Calculated properties

Compound	Space group	System	Theory	Remark	Result
a free-standing (001) film of 6 cation layers cut from β (C2/m) Ga2O3	-	indexed on a 12.2 × 3.0 × 5.8 Å cell, 2×1 cell, with 1 H2O taken up on each face per 37 Å² cell	r2SCAN+rVV10	not checked against measurements	cation-plane spacing d(1–2), numbered from the outermost plane, mean of top and bottom 2.723 angstrom; cation-plane spacing d(2–3), numbered from the outermost plane, mean of top and bottom 2.930 angstrom; cation-plane spacing d(3–4), numbered from the outermost plane, mean of top and bottom 2.710 angstrom
bare Ru(0001)	-	reaction [C6H15O3Si]* + Ru(PhEt)(Et-chd) → [C6H15O3Si]Ru(PhEt)* + Et-chd (Ru(PhEt)(Et-chd) = (1-ethyl-1,4-cyclohexadiene)(ethylbenzene)ruthenium) at a full inhibitor layer of trimethoxy(propyl)silane (bound by Si(nPr)(OMe)3 → SiC6H15O3* + ½ H2; 1.9 per nm²), 1.57 nm² cell	r2SCAN+rVV10	not checked against measurements; from a constrained structure, not a true saddle; the products lie above the transition state	saddle-point energy relative to the isolated reactants 1.70 eV
aqueous cleavage of the Si-Si bond of Si(SiH3)(CH3)(OH)-SiH3 (a cluster model of silicon with carbon) by OH⁻	-	microsolvated by 3 extra waters, 1 mol/L etchant, associative route	r2SCAN-D4/SMD//B3LYP-D4	this method missed its lab check	ΔG of the reactant complex vs. separated reactants (25 °C) -12.8 kJ mol⁻¹; Gibbs free energy of the first transition state (Si-O bond formation and H transfer) relative to the separated reactants at 25 °C 39.1 kJ mol⁻¹; G_rel of the 1st intermediate (adduct, T = 25 °C, referenced to separated reactants) 35.3 kJ mol⁻¹; Gibbs free energy of TS2 (Si–Si bond cleavage) relative to the separated reactants at 25 °C 51.9 kJ mol⁻¹; Gibbs free energy change at 25 °C from the separated reactants to the second intermediate, with the bond broken and a new group bonded to the central atom -6.9 kJ mol⁻¹; Gibbs free energy of TS3 (H transfer) relative to the separated reactants at 25 °C -11.0 kJ mol⁻¹
rutile TiO2 with 1 Mg_Ti and 1 V_O per 8-f.u. cell	-	single-domain epitaxial (001) film at 0 K, biaxial strain of 0%, fixed cell, most stable of the arrangements tested, Cm phase, ideal rutile frame with a ≤ b	r2SCAN+rVV10 with PBEsol's Born charges and ε∞	this method missed its lab check; undoped rutile TiO2 comes out much too soft	smallest principal component of the static permittivity tensor 66.0; principal static dielectric constant ε_2 (ε_1 ≤ ε_2 ≤ ε_3) 68.7; largest principal zero-frequency dielectric constant 101
NiAl	Pm-3m	[001]-oriented step edge on the (110) face, stepped (320) surface, 10.1 Å terraces separated by unreconstructed monolayer-high steps, edge termination favored by PBEsol at the middle of the chemical potential range, least coordinated site Al with 8 neighbors, 0.5 Al atoms per period above the bulk-plus-terrace count	r2SCAN+rVV10 on rescaled PBEsol geometries	such dipoles came out smaller than the few measured ones	dipole moment per step-edge period μ_step (positive for a work function decrease) 0.270 D
Si(001) 2×1 surface, H-terminated away from the reaction site, with one Sn atom immediately beneath the site	-	reaction Cl* + H* → HCl(g) (recombinative desorption) at neighbouring atoms of two dimers in one row (Si-Cl and Si-H), cell cross-section 2.36 nm² parallel to the surface	r2SCAN+rVV10	not checked against measurements	reaction energy including product desorption 3.14 eV; ΔE(ads. products), pre-desorption reaction energy 2.89 eV; E_des of the gaseous product 0.26 eV
WCl5 adsorbed on Mo(110), with half a layer of O in threefold hollows (2×1)	-	coverage 0.89 per nm², intact	r2SCAN+rVV10	partly dissociated, with a bond stretched by over 18%; at best metastable, as a reacted form is lower in r2SCAN+rVV10	distortion energy of the surface on adsorption 0.52 eV; deformation energy of the adsorbate 2.50 eV; interaction energy of the deformed adsorbate and surface -5.56 eV; change in nonlocal dispersion energy on adsorption -0.80 eV; zero-point vibrational energy difference upon adsorption 0.01 eV; highest harmonic vibrational frequency of the adsorbate 394 1/cm
gaseous Cl2O	-	name: dichlorine monoxide	binary-encounter-Bethe (BEB) theory on Hartree-Fock orbitals with an ωB97M-V threshold	not checked against measurements	total electron-impact ionization cross section at 12 eV 0.104 Å²; total electron-impact ionization cross section at 15 eV 0.751 Å²; total electron-impact ionization cross section at 20 eV 2.25 Å²; total electron-impact ionization cross section at 30 eV 4.63 Å²; total electron-impact ionization cross section at 50 eV 6.77 Å²; total electron-impact ionization cross section at 70 eV 7.33 Å²
Si-N cleavage reaction in silicon nitride wet etching by aqueous HF2⁻ (model cluster Si(OH)3-NHSiF3)	-	microsolvated by 3 extra waters, 1 mol/L etchant, associative route	ωB97M-V/SMD//B3LYP-D4	this method missed its lab check; a lower path may exist; ωB97M-V's Si-N barriers are far below those from measured etch rates	overall free-energy barrier ΔG‡ (25 °C, largest climb from the reactants or any earlier minimum) 72.3 kJ mol⁻¹; log10 of the reaction rate per bond in 1/s from the Eyring equation at 25 °C with 1 M etchant 0.1; Eyring log(k_2/M⁻¹ s⁻¹) per bond at 25 °C and infinite dilution 0.1
the gas-phase dissociation TaCl3(OEt)⁺ → TaCl3 + OEt⁺ (rearranged)	-	-	ωB97M-V//ωB97X-D3(BJ)	not checked against measurements; a ground state's spin is unsure; spin-contaminated	dissociation energy (T = 0 K) 4.28 eV
Ta(CH3)2Cl2 adsorbed on N-terminated ε-TaN(10-11)	-	-	optB88-vdW//rev-vdW-DF2	the same calculation in rev-vdW-DF2 missed its lab check; some starts fell apart, so it may be short-lived	energy of formation from Ta(s), CH4(g), HCl(g) and H2(g) -3.62 eV
the gas-phase dissociation Si3Cl8 → SiCl3SiClSiCl3 + Cl	-	parent molecule: octachlorotrisilane	ωB97M-V//ωB97X-D3(BJ)	not checked against measurements	BDE at 0 K 4.53 eV
non-crystalline In–Ga–Zn oxide with [In]:[Ga]:[Zn] = 2:3:1	-	In atom (with a share of the trapped electrons; neighbours O at 2.13, 2.20, 2.21 and 2.32 Å; nearest metal Ga at 2.70 Å; 2.87 Å from the defect) at interstitial H (charge -1; as a hydroxyl; nearest metals Zn at 2.5 Å, Ga at 2.6 Å, In at 2.8 Å, In at 2.9 Å and In at 3.0 Å)	HSE06 on r2SCAN geometries	such values missed their lab check, which had only other elements; a learned potential made the glass; metals trap two of the electrons, and in HSE06 such forms are almost never as stable as charge +1; includes a lasting rearrangement of the glass	C_Q(¹¹⁵In) -247 MHz; EFG asymmetry parameter η 0.06
isolated neutral Sr–Hf atom pair	-	head-on impact, CM-frame energies, lowest electronic state obtained	scalar-relativistic ωB97M-V	not checked against measurements; lacks spin-orbit coupling, which matters here	apsis of the collision at 1 eV 2.551 angstrom; apsis of the collision at 3 eV 2.157 angstrom; apsis of the collision at 10 eV 1.802 angstrom; apsis of the collision at 30 eV 1.499 angstrom; apsis of the collision at 100 eV 1.192 angstrom
bare W(110) versus amorphous Si3N4 with 4.3 NH2 and 4.3 NH per nm²	-	initial uptake of methoxo(methyl)bis(methylcyclopentadienyl)hafnium after the inhibitor acetic acid (100 Pa; a layer with a one-molecule gap in each cell wherever it stays), precursor at 10 Pa	transition-state theory on rev-vdW-DF2//r2SCAN+rVV10 (no better than guessing on published processes)	this method missed its lab check on sticking probabilities; first steps on ideal surfaces, not a film's selectivity; one patch of a glass that a learned potential made; the slab has a lower form; this approach missed its lab check on selectivity; uptake on Si3N4 may be too low; uptake on W(110) is rough	log10 uptake rate on W(110) minus log10 uptake rate on Si3N4 at 150 °C -7.2; log10 uptake rate on W(110) minus log10 uptake rate on Si3N4 at 250 °C -5.8; log10 uptake rate on W(110) minus log10 uptake rate on Si3N4 at 350 °C -4.8
C interstitial solute at the Sigma 5 (310) symmetric tilt grain boundary with tilt axis [001] in CsCl-type RuAl	-	solute coverage of one atom per 0.84 nm²	RPBE	not checked against measurements	Δ(2γ_int) per solute atom in the Rice-Wang model, solute at its most stable site on either fracture surface (negative = embrittling) -0.76 eV
hydroxylated α-quartz SiO2(0001) surface with a geminal silanol density of 9.7 OH/nm²	-	etch step (*O)2SiF2 + HF(g) + HF(g) → (*O)SiF3 + *OH + HF(g) (HF breaking the Si-O back bond, with a second HF as the proton's relay), simulation cell with a 1.44 nm² cross-section parallel to the surface	ωB97M-V//r2SCAN+rVV10 with a CCSD(T) cluster correction	r2SCAN+rVV10 missed its lab check on barriers; a higher saddle may lie on the way; the saddle covers only a later part of the step	activation energy from the adsorbed state 1.46 eV; ΔE_TS (relative to the separated reactants) 0.46 eV
YCoC2	Amm2	relaxed using the r2SCAN functional, a the shortest axis and c the longest	HSE	-	ρ₀λ product along a (constant mean free path approximation) 36.7 ×10⁻¹⁶ Ω m²; (ρ₀λ)_b, constant mean free path 44.7 ×10⁻¹⁶ Ω m²; c-axis ρ₀λ figure of merit in the constant-mean-free-path approximation 51.7 ×10⁻¹⁶ Ω m²; ρλ product (constant mean free path, from the direction-averaged conductivity) 43.5 ×10⁻¹⁶ Ω m²
loss of neutral O2CH on electron ionization of gas-phase Ru(O2CH) to leave Ru⁺ and 2 free electrons	-	-	PBE0-D3(BJ)//ωB97X-D3(BJ)	not checked against measurements; an atom's spin-orbit lowering may be too small	thermochemical threshold at 0 K 10.87 eV
the gas-phase dissociative electron attachment e⁻ + Si(SiMe3)Cl2 → SiCl2⁻ + SiMe3	-	-	CCSD(T)//ωB97X-D3(BJ)	not checked against measurements	thermochemical threshold at 0 K 0.60 eV
decomposition of surface-bound N2 to 2 surface-bound nitrogen atoms on Rh(111) already carrying 9.9 O per nm²	-	1.01 nm² of surface per periodic cell	rev-vdW-DF2	this method missed its lab check on clean surfaces' barriers; the barrier may be too high, as the path starts above the reactants' lowest state; the layer rearranges into a higher form than its reference, and a lower one may exist; the search may have missed a lower arrangement of the layer	activation energy from the adsorbed reactant 3.77 eV; saddle-point energy with respect to the gaseous reactant 3.64 eV
monoclinic (P21/c) HfO2 with Gd on 6.25% of the cation sites, Si on 3.12% of the cation sites and compensating vacancies on 1.56% of the O sites	-	stress-free, one quasi-random Hf29Gd2SiO63 cell	r2SCAN+rVV10	-	average AIM (Bader) charge of Gd 2.19 e; average AIM (Bader) charge of Hf 2.72 e; average AIM (Bader) charge of Si 3.30 e; average AIM (Bader) charge of O -1.37 e
diamond cubic Si	Fd-3m	interstitial Nb, charge 0, spin 1/2, about C3v symmetry, nucleus: Si with 4 Si at 2.31 to 2.40 Å and 1 Nb at 2.52 Å, 2.52 Å from the atom with the most spin	HSE	sensitive to the k-mesh	Voronoi atomic spin population ρ 0.014 electrons; atomic s spin population ρ_s (PAW sphere) -0.003 electrons; p-projected spin magnetization within the atom's PAW sphere -0.014 electrons; d contribution to the site's PAW-sphere spin magnetisation 0.014 electrons
O3≡Si• dangling bond near the SiO2/Si0.5Ge0.5(001) interface, with the Si0.5Ge0.5 pseudomorphically strained to Si	-	3.6 Å into the amorphous SiO2 from interface 2, total charge 0, reaction: Si• + H2 → Si-H + H	RPBE	one path at one site in one model; the same calculation in HSE06 missed its lab check	forward reaction barrier 0.55 eV; reverse reaction barrier 0.00 eV; reaction energy (negative = exothermic) 0.55 eV